| crystal | space group | case | functional | remark | result |
|---|---|---|---|---|---|
| Ge | - | complex of substitutional arsenic and substitutional carbon, net spin moment: 1 μB for charge 0, 0 μB for charge -1 | DD-r2SCAN | the pair isn't bound at some charges | mass-weighted displacement ΔQ between the charge states (0/-1) 1.42 amu^½ Å; largest displacement of an atom between the charge states (0/-1) 0.18 Å |
| an O vacancy near the interface of amorphous SiO2 on β-Ga2O3(010) | - | 0.4 Å into the amorphous SiO2 from interface 1, at a site bonded to 2 Ga + 1 Si | hybrid DFT (HSE06) | one site in one model | net spin moment (charge state +1) 1 μB; shortest distance across the vacancy, Ga-Ga (charge state +1) 3.00 Å; largest Hirshfeld spin of one atom, on Ga (charge state +1) 0.57 μB |
| aluminum substituted on an Si site at the coincidence interface of tetragonal MoSi2(110) with O-terminated low (α) quartz SiO2(0001) | - | 1 solute per 1.59 nm², 9:7 surface unit cell match, twist angle 19°, SiO2 strain 4.4% and 4% | DFT (r2SCAN) | not checked against measurements; an idealized interface, with no sites tried inside the SiO2; the partner has distorted | segregation energy from a substitutional site in bulk MoSi2 (negative if bound) (most stable site) -0.88 eV |
| RhAl | No. 221 | zirconium diffusion by exchange with a vacancy, Rh-site substitutional–vacancy pair, vacancy also on the Rh site | DFT (r2SCAN) | this method missed its lab check; may not be converged with the cell's size; an upper bound | activation energy of diffusion at a fixed vacancy concentration 3.52 eV |
| perovskite BaZrO3 with 1 Zr replaced by Ga and 1 O by F in a supercell of 8 formula units | - | lowest-energy config. found, stress = 0, SG P1, pseudocubic a ≤ b ≤ c | DFT-PBEsol | the same calculation in r2SCAN+rVV10 missed its lab check; functionals disagree on whether it's polar; the cell is polar, so this may be a frozen ferroelectric's response; its symmetry isn't settled | soft-mode frequency along a 112 cm-1; soft-mode frequency along b 111 cm-1; soft-mode frequency along c 95 cm-1; soft-mode share of the ionic permittivity along a 0.36; soft-mode share of the ionic permittivity along b 0.17; soft-mode share of the ionic permittivity along c 0.14 |
| amorphous Ga-Zn oxide (Ga:Zn = 5:1) | - | H atom (of a hydroxyl; nearest O at 1.009 and 1.55 Å; its O has Ga at 2.03 Å (which has 5 O), Zn at 2.09 Å (5 O), Ga at 2.10 Å (4 O)) at interstitial H (charge -1; as a hydroxyl; nearest metals Ga at 2.3 Å, Ga at 2.4 Å, Ga at 2.4 Å, Zn at 2.7 Å and Ga at 3.1 Å) | LAK on r2SCAN geometries | such values missed their lab check, which had only other elements; a learned potential made the glass; metals trap two of the electrons; includes a lasting rearrangement of the glass | quadrupole coupling C_Q of ²H 0.168 MHz; field-gradient asymmetry η 0.15 |
| amorphous indium-gallium oxide (2:1 In:Ga) | - | Ga atom (bonded to 4 O; to 5 O without the defect; 2.42 Å from the defect) at interstitial H (charge -1; as a hydroxyl; nearest metals Ga at 2.4 Å, In at 2.5 Å, In at 2.7 Å, In at 2.7 Å and In at 2.8 Å) | LAK on r2SCAN geometries | such values missed their lab check; a learned potential made the glass; metals trap two of the electrons, and in HSE06 such forms are almost never as stable as charge +1 | quadrupole coupling C_Q of ⁷¹Ga 21.3 MHz |
| rutile GeO2:W (P42/mnm) with W_Ge on 2.08% of Ge sites, 7.5×10²⁰ cm⁻³ | - | periodic neutral dopants, r2SCAN lattice of the undoped material, dopant site symmetry mmm, SOC not included | TASK on r2SCAN geometries | the same calculation in HSE06 missed its lab check; another form is close in energy, and other methods may prefer it; other states lie between the host-like edges | computed change in the band gap on doping (between the host-like band edges) 0.099 eV |
| the reaction chd* → cyclo[CH2CHCHCHCHCH]* + H* on Ru(0001) precovered with 1.3 hfac per nm² | - | 1.59 nm² cell, chd: 1,3-cyclohexadiene, hfac: hexafluoroacetylacetonate | optB88-vdW//rev-vdW-DF2 | the same calculation in rev-vdW-DF2 missed its lab check on clean surfaces' barriers; the clean surface's cell may differ in width | energy of the transition state less that on the clean surface, both relative to the gas -0.35 eV |
| 2H-WS2 | No. 194 | complex of a nitrogen-for-sulfur substitution and a sulfur monovacancy, 2H polytype, at the measured lattice, charge +1, C3v symmetry, local vibrational mode: the highest of 2, 2-fold degenerate | DFT (r2SCAN) | - | harmonic wavenumber 745 cm-1; harmonic wavenumber (from the fewer displacements used to compare functionals) 747 cm-1; harmonic wavenumber (¹⁵N in place of ¹⁴N at the defect's N) 721 cm-1 |
| TiSi | No. 62 | Au impurity, rich limits from the elemental reference phases or the onset of spontaneous vacancy formation, neglecting secondary compound phases | RPBE on r2SCAN geometries | the same calculation in r2SCAN missed its lab check | equilibrium activation energy of diffusion by Ti vacancies, from its most stable site (Ti-rich) 8.87 eV; equilibrium activation energy of diffusion by Si vacancies, from its most stable site (Ti-rich) 3.84 eV; equilibrium activation energy of diffusion by Ti vacancies, from its most stable site (Si-rich) 4.43 eV; equilibrium activation energy of diffusion by Si vacancies, from its most stable site (Si-rich) 5.32 eV |
| amorphous In-Ga-Zn-O (In:Ga:Zn = 3:2:1) | - | Ga atom (bonded to 4 O; to 5 O without the defect; 2.32 Å from the defect) at an O vacancy (charge +2; the missing O was bonded to 2 In, 1 Ga and 1 Zn; nearest metals In at 2.3 Å, In at 2.3 Å, Ga at 2.3 Å, Zn at 2.4 Å and Ga at 3.6 Å) | DFT (r2SCAN) | not checked against measurements; a learned potential made the glass; includes a lasting rearrangement of the glass; without the cell's charged background, about 0.2 eV higher per unit of positive charge; with the core hole its sign may differ | initial-state Ga 1s binding-energy shift (relative to its element's mean in the defect-free film) 0.60 eV; initial-state Ga 1s binding-energy shift (relative to the same atom without the defect) 0.15 eV |
| the aqueous equilibrium [InI(H2O)5]²⁺ + I⁻ ⇌ [InI2(H2O)4]⁺ + H2O | - | - | r2SCAN-D4/SMD//B3LYP-D4 with 12 explicit outer waters | the same calculation in ωB97M-V/SMD missed its lab check; the method's mean absolute error on like measurements is 2.9 log units | log10 of the binding constant at 25 °C 0.0 |
| amorphous indium-gallium oxide (3:1 In:Ga) | - | O atom (bonded to 2 In and 1 Ga at 1.87 to 2.24 Å), non-defective cell, melt-quench realization 6 | r2SCAN with semicore states | such values missed their lab check; a learned potential made the glass | quadrupole coupling C_Q of ¹⁷O 4.13 MHz |
| LaCl3 (bulk) | P63/m | etch reaction LaCl3(s) + Hdmae(g) → LaCl2(dmae)(g) + HCl(g) (dmae = 2-dimethylaminoethoxide) | RPBE//r2SCAN+rVV10 | only r2SCAN+rVV10 has a lab check's verdict | overall reaction energy per atom removed 1.50 eV |
| clean Co(0001) surface | - | O atom (bonded to Mo, and to 3 Co of the surface) of intact adsorbed MoOCl4, coverage 1.19 × 10¹⁴ cm⁻² | PBEsol ΔSCF on r2SCAN+rVV10 geometries | its lab check passed, but had no case like this; at best metastable, as a reacted form is lower | core-level O 1s binding energy (from the Fermi level, calibrated to one measured line) 530.92 eV |
| fluorinated m-HfO2(-111) slab with 18.3 F atoms per nm² of surface | - | Cl atom (bonded to Mo; one of 4 alike) of intact adsorbed MoOCl4, coverage 0.76 × 10¹⁴ cm⁻² | PBEsol ΔSCF on r2SCAN+rVV10 geometries | its lab check passed, but had no case like this; the surface is metastable, as it has a lower form | core-level Cl 2p3/2 binding energy (from the vacuum level of the adsorbate-free surface, calibrated to one measured line) 204.60 eV |
| TiN(111), with a full layer of NH in the places of the next N | - | surface N atom (bonded to H and 3 Ti, and to B of the adsorbate; donating an H bond to N; 0.4 Å above the adsorbate-free surface's top heavy atom) beside intact adsorbed BCl3, coverage 1.08 per nm² | r2SCAN+rVV10 | an idealized termination | bond length N-H 1.04 Å; shortest bond length N-Ti 2.22 Å; longest bond length N-Ti 2.37 Å; bond length N-B (to the adsorbate) 1.54 Å; hydrogen-bond length from H to its acceptor (donated to N) 2.05 Å |
| gas-phase ligand-exchange reaction AlHF2 + SiH4 → AlH2F + SiH3F | - | - | ωB97M-V//ωB97X-D3(BJ) | - | Eckart tunneling factor at the highest transition state (100 °C) 1; Eckart tunneling factor at the highest transition state (200 °C) 1; Eckart tunneling factor at the highest transition state (300 °C) 1; Eckart tunneling factor at the highest transition state (400 °C) 1 |
| hexagonal La2O3 | No. 164 | complex of a hafnium-for-lanthanum substitution and a nitrogen-for-oxygen substitution, charge +3, at a 4-fold site of O, C1 symmetry, local vibrational mode: the only one found about its light atoms, mainly a stretch of O-N | DFT (r2SCAN) | its lab check passed, but had no case like this | isotope shift of the harmonic wavenumber (¹⁵N in place of ¹⁴N at the defect's N) -19.4 cm-1; isotope shift of the harmonic wavenumber (¹⁸O in place of ¹⁶O at an O 1.37 Å from the defect's N) -27.3 cm-1 |
| tetragonal (P42/nmc) HfO2 with Ca on 6.25% of the cation sites and Nb on 12.5% of the cation sites | - | stress-free, one quasi-random Hf26Nb4Ca2O64 cell | DFT (r2SCAN) | not checked against measurements; the tetragonal cell is distorted, and is tetragonal only on average; the cell is held, and may deform if free | mean optical permittivity 4.76 |
| a free-standing (110) film of 8 cation layers cut from tetragonal (P42/nmc) Hf0.5Zr0.5O2 | - | indexed on a 3.6 × 3.6 × 5.2 Å cell, Hf and Zr in alternate planes, with 2 H2O taken up on each face per 26 Å² cell | HSE06 on r2SCAN+rVV10 geometries | the same calculation in r2SCAN+rVV10 missed its lab check; the bare film is only metastable; it may have no barrier to the lower form; only metastable | energy change from the bare film (per H2O taken up, negative if favorable) -1.438 eV |
| β-Si3N4(0001) with 6.0 NH2 and 6.0 NH per nm² | - | band of the rock of NH2 bonded to Si (mixed with the twist of NH2 bonded to Hf and Si; the higher in wavenumber of 2 such; one mode per cell) at the reacting site after the step N-H* + N-Hf(NH2)3* → (N)2Hf(NH2)2* + NH3 (earlier: HfCl4 binds at N-H and loses Cl as HCl, then NH3 replaces the grafted group's Cl with NH2, releasing HCl (three times)), 1.5 nm² cell | rev-vdW-DF2 | such values missed their lab check in r2SCAN+rVV10; the product may have lower forms | harmonic wavenumber 938 cm-1 |
| anatase TiO2(001) surface hydroxylated with 4.7 singly coordinated (terminal) OH per nm² | - | reaction O-H* + TiCp(OMe)3 → O-Ti(C5H5)(OMe)2* + MeOH (first ligand exchange), cell cross-section 1.28 nm² parallel to the surface | r2SCAN+rVV10 | - | Bader charge of the reacting H atom at the transition state 0.65 e; Bader charge of the reacting Ti atom at the transition state 2.15 e |